Calculated properties

r²SCAN+rVV10 gives a surface Hf atom (bonded to 6 O, and to N of the adsorbate; 1.1 Å below the adsorbate-free surface's top heavy atom) beside intact adsorbed SiMe2(NMe2)2 on bare monoclinic HfO2(-111) (coverage 0.76 per nm²) (remark: at best metastable, as a reacted form is lower) a minimum Hf–O bond length of 2.06 Å, a length of the longest hafnium–oxygen bond of 2.27 Å and a distance from surface Hf to the bonded N atom of the adsorbate of 2.62 Å. ωB97M-V/C-PCM//B3LYP-D4 gives hydrolysis of Si(OH)2F–OSi(OH)3 (a cluster mimicking SiO2) at the Si–O bond promoted by H3PO4(aq) (3 added explicit waters, c(etchant) = 1 mol/L, along the associative path) (remark: this method missed its lab check) a ΔGRC relative to isolated reactants (T = 25 °C) of 28.4 kJ/mol, a G(TS1) − G(separated reactants) for Si–O formation at 25 °C of 53.8 kJ/mol, a Gibbs free energy at 25 °C of adduct intermediate Int1 referenced to the infinitely separated reactants of 47.6 kJ/mol, a Gibbs free energy change from the separated reactants to the second intermediate, an adduct, at 25 °C of 47.0 kJ/mol and a product-complex free energy at 25 °C, referenced to the free reactants of 22.9 kJ/mol. RPBE//rev-vdW-DF2 predicts that the reaction Ru(C6H6)(tmm)* + O* → Ru(tmm)* + cyclo[CH(O)CHCHCHCHCH]* on Ru(0001) (tmm: trimethylenemethane) (remark: this method puts whole depositions too far uphill) has a surface reaction energy ΔE, each adsorbate in its own cell of -0.55 eV. DFT (PBEsol) gives the band of the Si-H stretch of SiH bonded to Ge and two Si (one mode per cell) at the reacting site after the step SiH4(g) → SiH3* + H* (at the two atoms of one dimer (bare Si and bare Si)) on clean Si0.75Ge0.25(001)-2×1 (2.4 nm² surface cell) (remark: not checked against measurements; the product may have lower forms) an infrared intensity per cell for polarization perpendicular to the surface of 9.2 km/mol. r²SCAN-D4/SMD//B3LYP-D4 predicts that the bond-breaking attack of water aided by ethylenediamine on the Si–Si bond of the Si model cluster SiH(SiH3)2-SiH3 in aqueous solution (3 added explicit waters, c(etchant) = 1 mol/L, along the associative path) (remark: this method missed its lab check) has a ΔGRC relative to isolated reactants (T = 25 °C) of 25.9 kJ/mol, a G(TS1) − G(separated reactants) for Si–O formation at 25 °C of 69.8 kJ/mol, a Gibbs free energy at 25 °C of adduct intermediate Int1 referenced to the infinitely separated reactants of 59.8 kJ/mol, a G_rel(TS2) for Si-Si scission and H transfer (T = 25 °C, isolated reactants = 0) of 70.8 kJ/mol, a ΔG(separated reactants → Int2) at 25 °C, with the bond cleaved and a new substituent on the central atom of 61.8 kJ/mol and a Gibbs free energy of TS3 (H transfer) relative to the separated reactants at 25 °C of 64.0 kJ/mol. HISS gives O interstitial in low-density amorphous InGaZnO4 (4.75 g/cm³) (at a site where it rests at charge 0 as a peroxide ion, with O bonded to Zn at 1.95 Å, In at 2.15 Å, and O bonded to Zn at 2.12 Å, In at 2.29 Å, In at 2.31 Å, Fermi level at the conduction band minimum, against ½O2) (remark: a learned potential made the glass; not checked against measurements, and a related check on crystals missed; one site in one model) a defect formation energy E^f[X^q] for q = 0 of 1.03 eV and a defect formation energy E^f[X^q] for q = -2 of -1.67 eV. ωB97X-D3(BJ) gives gaseous InF3(NCMe)⁻ (doublet, in loosely held pieces, anion of: (acetonitrile)trifluoroindium) a Hirshfeld charge q(In) of 0.39 e, a Hirshfeld charge q(F) per atom of -0.43 e, a spin population (Hirshfeld) of the indium atom of 0.79 and a Hirshfeld spin population on each F atom of 0.07. r2SCAN meta-GGA gives a Ga atom (bonded to 5 O at 1.85 to 2.11 Å) in amorphous indium gallium zinc oxide with an atomic ratio of In:Ga:Zn = 2:2:1 (melt-quench model no. 4, without defects) (remark: such values missed their lab check; a learned potential made the glass) a C_Q(⁷¹Ga) of -14.4 MHz and an electric-field-gradient (EFG) asymmetry η of 0.70. optB88-vdW//rev-vdW-DF2 gives CH2CHCCH* → CHCHCCH* + H* on Cu(111) (remark: not checked against measurements) a surface reaction energy ΔE, each adsorbate in its own cell of 0.69 eV. RPBE gives B19 IrMo (Pmma, orthorhombic) (remark: not checked against measurements) an areal ballistic conductance for transport normal to the (001) plane of 0.878 ×10¹⁵ S/m², an areal ballistic conductance for transport normal to the (100) plane of 1.09 ×10¹⁵ S/m², an areal ballistic conductance for transport normal to the (010) plane of 1.11 ×10¹⁵ S/m², an areal ballistic conductance for transport normal to the (110) plane of 1.15 ×10¹⁵ S/m², an areal ballistic conductance for transport normal to the (101) plane of 1.04 ×10¹⁵ S/m² and an areal ballistic conductance for transport normal to the (011) plane of 1.08 ×10¹⁵ S/m². HSE06 hybrid DFT gives a P monovacancy in cubic GaP (charge 0, spin 1/2, about Cs symmetry, nucleus: Ga with 4 P at 2.36 to 2.37 Å, 3.92 Å from the atom with the most spin, mean of 2 alike) (remark: this charge is never the stable one; the isotropic part lacks core polarization) a principal value of A(⁶⁹Ga) closest to zero of 55.3 MHz, a ⁶⁹Ga principal hyperfine coupling constant (second largest in magnitude) of 56.2 MHz and a ⁶⁹Ga A-tensor eigenvalue of largest magnitude of 66.3 MHz. HSE06 (relaxed in HSE06) gives a substitutional chlorine impurity (Cl_O) in an amorphous oxide of In and Zn in the atomic ratio 1:3 (O site with original O–Zn bond lengths of 1.92, 1.96, 1.99 and 2.02 Å, EF at the CBM, referenced to ½Cl2 and ½O2) (remark: a learned potential made the glass; not checked against measurements; one site in one model; includes a lasting rearrangement of the glass) a defect formation energy E^f[X^q] for q = +1 of 0.54 eV. HSEsol gives the vacancy–Li complex (V_Mg–Li_Mg) in periclase (MgO) (global-minimum configuration found for each charge state) (remark: the supercell may bias an open shell's anisotropy; not checked against measurements) a lowest principal elastic dipole moment at charge -1 and EF = Ev (positive sign: defect expands the lattice) of 0.9 eV, an intermediate principal value of the elastic dipole tensor (positive = expansive) for charge state -1, Fermi level at the VBM of 2.4 eV and an elastic dipole tensor, max. principal value (q = -1, EF at VBM, > 0 for expansion) of 2.5 eV. optB88-vdW//rev-vdW-DF2 predicts that Al(C2H5)I2 adspecies on the Al termination of Al3Ta(110) (remark: the same calculation in rev-vdW-DF2 missed its lab check) has an adsorption energy, with more negative values meaning stronger binding of -2.24 eV and a formation energy taking Al(s), CH4(g), HI(g) and H2(g) as the reference states of -3.00 eV. RPBE//rev-vdW-DF2 gives SiH2CH3 on Si-terminated tetragonal MoSi2(112) (remark: the same calculation in rev-vdW-DF2 missed its lab check) a ΔEf (vs. CH4(g), SiH4(g), H2(g)) of -0.16 eV. DFT (PBEsol) gives the band of the wag of H bonded to two Si (one mode per cell) at the reacting site after the step Si2H5* → SiH* + SiH4(g) (at two bonded surface atoms (Si-Si2H5 and Si-H)) on otherwise H-covered Si(110) (1.3 nm² cell) (remark: not checked against measurements; the product may have lower forms) an infrared intensity per cell for polarization perpendicular to the surface of 0.3 km/mol. HSE06 on r²SCAN geometries gives a Ga atom (neighbours O at 1.80, 1.83, 1.86 and 2.10 Å; nearest metal In at 2.92 Å; 3.09 Å from the defect) at an O vacancy (charge +2; the missing O was bonded to 2 In and 1 Ga; nearest metals In at 2.5 Å, In at 2.6 Å, Ga at 2.9 Å, Ga at 3.1 Å and In at 3.5 Å) in amorphous In-Ga oxide (In:Ga = 3:1) (remark: such values missed their lab check; a learned potential made the glass) a C_Q(⁷¹Ga) of 31.6 MHz and an electric-field-gradient (EFG) asymmetry η of 0.51. rev-vdW-DF2//r²SCAN+rVV10 predicts that the removal of one surface atom as H2O(g) on HCl/wz-ZnO(10-10) adsorption system (3.0 molecules nm⁻², initially bare surface) (1.34 nm² supercell) (remark: not checked against measurements; an upper bound) has an E_rem, lowest value among the sites found, any ligands sourced from the surface of 2.01 eV. PBEsol (partly with r²SCAN force constants) + T-matrix and Boltzmann transport gives a Sn substitutional on Al in wurtzite AlN (P6_3mc, hexagonal) (q = -1, without phonon-carrier scattering, orientational average) (remark: the same calculation in r2SCAN missed its lab check on dopants that give free carriers; the defect's scattering is probably a little low; rough, as it's largely extrapolated to long waves) a κL at 300 K with 1 × 10²¹ defects/cm³ of 21.8 W m-1 K-1. ωB97M-V//ωB97X-D3(BJ) predicts that the gas-phase reaction HCl + cyclo[OSiH2OSiH2OSiH2] → HOSiH2OSiH2OSiH2Cl (second reactant: a molecular model of a siloxane ring of three Si; surface modeled: silica) has an Eckart transmission coefficient for the highest-energy transition state at 100 °C of 1, an Eckart transmission coefficient for the highest-energy transition state at 200 °C of 1, an Eckart transmission coefficient for the highest-energy transition state at 300 °C of 1 and an Eckart transmission coefficient for the highest-energy transition state at 400 °C of 1. RPBE//rev-vdW-DF2 predicts that the reaction Ta((CH3)3CN)(N(CH3)2)3(g) + 2 SiHCl3(g) → TaSi2(s) + CH3C(CH2)CH3(g) + 2 CH3NCH2(g) + 2 HCN(g) + 3/2 H2(g) + 6 HCl(g) (remark: this method missed its lab check, putting depositions too far uphill) has an electronic contribution to the reaction energy of 9.72 eV, a Gibbs free energy change at 200 °C for gaseous reactants and products each at 1 bar of 2.13 eV, a Gibbs free energy change at 300 °C for gaseous reactants and products each at 1 bar of 0.78 eV and a Gibbs free energy change at 400 °C for gaseous reactants and products each at 1 bar of -0.58 eV. PBE0-D3(BJ)//ωB97X-D3(BJ) gives the polar dissociation of an isolated ReO3Br molecule to ReO3⁺ and Br⁻ by electron impact (remark: not checked against measurements) a reaction threshold energy from thermochemistry at 0 K of 10.98 eV. r²SCAN on PBEsol geometries gives randomly placed H atoms on C sites in WC (P-6m2) (5.9 per 100 lattice sites, or 12% of the C sites) a rough proportion of the projected density of states (PDOS) at the Fermi energy due to tungsten of 94 %, a rough proportion of the projected density of states (PDOS) at the Fermi energy due to carbon of 5 % and a rough proportion of the projected density of states (PDOS) at the Fermi energy due to hydrogen of 0.0 %. r²SCAN+rVV10 predicts that the reaction IiPr → C9H15N2* + H* (by C-H scission, on the surface's metal atoms; IiPr = 1,3-diisopropylimidazol-2-ylidene) on clean TiN(100) (surface cell area 1.16 nm²) has a Bader partial charge on the reacting C atom in the transition-state structure of 0.15 e and a Bader partial charge on the reacting H atom in the transition-state structure of -0.17 e.